Computed values

1. CuAl (C2/m), (100) surface, outer planes as cut: Cu/Al/Al/Cu at depths of 0.0/0.9/1.2/1.3 Å, axes: 12.1 × 4.1 × 6.9 Å: rev-vdW-DF2 (remark: not checked against measurements) specific surface energy 1.73 J/m^2
2. freestanding HfO2 membrane with (101) faces and 8 cation layers, derived from the tetragonal P42/nmc polymorph, orientation given in the axes of a 3.6 × 3.6 × 5.2 Å cell, both faces clean: LDA on r2SCAN+rVV10 geometries (remark: not checked against measurements) specific surface energy (mean of both faces) 1.47 J/m^2, total energy relative to the bulk m-phase (P21/c) 371.3 meV per cation, relative energy of the parent bulk polymorph, referenced to bulk monoclinic P21/c 114.6 meV per cation, size of the vacuum-level shift from one face to the other 0.00 eV
3. a free-standing (100) film of 6 cation layers cut from monoclinic (P21/c) Hf0.5Zr0.5O2, Hf and Zr in alternate planes, with 1 × (3 O replaced by 2 N) on each face per 27 Å² cell: r2SCAN+rVV10 (remark: not checked against measurements) specific surface energy (mean of both faces, relative to the crystal and free NH3 and H2O at 0 K) 5.05 J/m^2, E_rel w.r.t. bulk monoclinic P21/c, NH3(g) and H2O(g) at 0 K 1443.1 meV per cation, oxygen-to-nitrogen exchange reaction energy of the bare film with NH3, evolving H2O, per 3 O replaced by 2 N (negative when favoured) 5.124 eV, size of the vacuum-level shift from one face to the other 0.01 eV, ionisation energy minus that of the adsorbate-free film (taken from the bulk valence band edge, mean of both sides) -1.88 eV
4. a free-standing (-111) film of 5 cation layers cut from monoclinic (P21/c) ZrO2, with 4 × (O replaced by 2 F) on each face per 44 Å² cell: LDA on r2SCAN+rVV10 geometries (remark: not checked against measurements) specific surface energy (mean of both faces, relative to the crystal and free HF and H2O at 0 K) -1.21 J/m^2, E_rel w.r.t. bulk monoclinic P21/c, HF(g) and H2O(g) at 0 K -336.0 meV per cation, oxygen-to-fluorine substitution energy of the bare film per O replaced by 2 F (reactant HF, byproduct H2O, negative if favorable) -1.736 eV, size of the vacuum-level shift from one face to the other 0.00 eV
5. NiSi (nickel silicide) (Pnma), (110) surface plane, outer planes as cut: Ni2/Si/Si/Ni at depths of 0.0/0.5/0.9/1.4 Å, axes: 5.2 × 3.4 × 5.6 Å: RPBE//rev-vdW-DF2 (remark: not checked against measurements) specific surface energy (at mid-range chemical potentials) 1.90 J/m^2
6. VSi2 (vanadium silicide) (P6222), (10-10) surface plane, outer planes as cut: Si2/Si/V2/Si at depths of 0.0/0.6/1.3/2.0 Å: rev-vdW-DF2 (remark: not checked against measurements) specific surface energy (at mid-range chemical potentials) 2.19 J/m^2, specific surface energy (Si-poor limit) 2.27 J/m^2, specific surface energy (Si-rich limit) 2.11 J/m^2
7. unsupported (101) slab of rutile SnO2 (space group P42/mnm) containing 6 cation layers, in-plane cell optimized, areas taken as A0 (as cut), no surface passivation: LDA on r2SCAN+rVV10 geometries (remark: not checked against measurements) specific surface energy (mean of both faces) 1.74 J/m^2, excess energy over the rutile-type (P42/mnm) bulk crystal 491.2 meV per cation, size of the vacuum-level shift from one face to the other 0.00 eV
8. TiN (Fm-3m), (375) surface, unreconstructed, vicinal to N-ended (111), lowest-energy edge termination in PBEsol at midway chemical potentials, whose least coordinated atom is N with 3 neighbours, with 1 fewer N atom per period than the crystal and its terraces would have: RPBE on rescaled PBEsol geometries (remark: not checked against measurements) specific surface energy (chemical potentials midway between the pure elements' limits) 2.24 J/m^2
9. unsupported (001) slab of rutile TiO2 (space group P42/mnm) containing 9 cation layers, nothing adsorbed on either face: one-shot HSE06 on r2SCAN+rVV10 orbitals and geometries (remark: not checked against measurements) specific surface energy (mean of both faces) 1.49 J/m^2
10. HfSi (hafnium silicide) (Pnma), (111) surface plane, outer planes as cut: Si/Hf/Si/Hf at depths of 0.0/0.7/0.8/1.1 Å, axes: 6.9 × 3.8 × 5.2 Å: rev-vdW-DF2 (remark: not checked against measurements) specific surface energy 2.03 J/m^2